- SrCuSn2 (#63): r2SCAN meta-GGA density 6.33 g/cm³, formation energy with respect to competing phases -6 meV/atom, E_coh 3.50 eV atom⁻¹, density of states at the Fermi level 0.33 per eV per atom
- pyrochlore holmium titanate: DD-r2SCANH (remark: 4f levels left out) computed energy band gap 4.95 eV
- Bi2OS2 (P4/nmm), (001) surface: r2SCAN+rVV10 ionization potential (IP) 5.13 eV
- Na3Ir4Ge4 (#217): r2SCAN meta-GGA density 8.79 g/cm³, formation energy with respect to competing phases 39 meV/atom, E_coh 4.67 eV atom⁻¹, density of states at the Fermi level 0.49 per eV per atom
- (0001)-oriented BaCa2MgSi2O8 surface (#147): r2SCAN meta-GGA ionization potential (IP) 5.77 eV
- Ba7MgGa32O56 (#5): r2SCAN meta-GGA atomic volume 14.7 Å^3/atom
- Pb3Bi2Te2Se4 (R-3m): r2SCAN+rVV10 formation energy -0.52 eV atom⁻¹
- (21-31)-oriented TiMnAs surface (#189): r2SCAN+rVV10 specific surface energy 1.81 J/m^2
- Cd3TeS2 (Cc): r2SCAN+rVV10 formation energy -0.68 eV atom⁻¹
- (110)-oriented Sc5W2C7 surface (#65): r2SCAN+rVV10 specific surface energy 2.18 J/m^2
- Ga2Sb2Te5 (#164): DFT-LDA computed energy band gap 0.00 eV
- Ni2B (I4/mcm), (111) surface, no spin: r2SCAN meta-GGA electron work function 4.95 eV
- Hf15RuGe16 (Cm): DFT (PBEsol) atomic volume 17.7 Å^3/atom
- Ca8Y7Bi8InSe32 (#12): HSEsol magnetic moment per atom 0.00 μB/atom
- CaNiAl4 (#63): r2SCAN, from the Fermi surface direction-averaged plasma frequency 5.23 eV
- (211)-oriented TaZn3 surface (#221): r2SCAN meta-GGA electron work function 4.25 eV
- MoSe2 (P63/mmc): HSE06+D3 atomic volume 19.1 Å^3/atom
- Li2ZnSnS4 (#7): r2SCAN's harmonic phonons, and in part a learned potential's expansion of a structure that it relaxed and DFT didn't zero-point renormalization of the band gap (r2SCAN phonons) -218 meV, band-gap shift ΔE_g at 300 K from the static-lattice value, using r2SCAN phonons -406 meV, temperature derivative of the energy gap at T ≈ 300 K, with r²SCAN phonons -0.959 meV/K
- TlTaO4 (#13): r2SCAN meta-GGA magnetic moment per atom 0.00 μB/atom
- (100)-oriented ordered In0.5Al0.5N surface (#33): DD-RSH-CAM, as a correction to r2SCAN depth of the valence band maximum below the vacuum level from DD-RSH-CAM 6.56 eV, DD-RSH-CAM electron affinity 3.32 eV
- Y6Co2In (Immm): DFT (PBEsol) shear modulus 32 GPa, modulus of elasticity 83 GPa
- AgCd2AlS4 (#121): r2SCAN meta-GGA magnetic moment per atom 0.00 μB/atom
- LiSc2O (#166): r2SCAN meta-GGA atomic volume 17.1 Å^3/atom
- (101)-oriented HfCoSi surface (#62): r2SCAN meta-GGA (remark: on (101), with the saddle 1.07 eV below the gas) r2SCAN H2O(g) dissociative chemisorption barrier 0.00 eV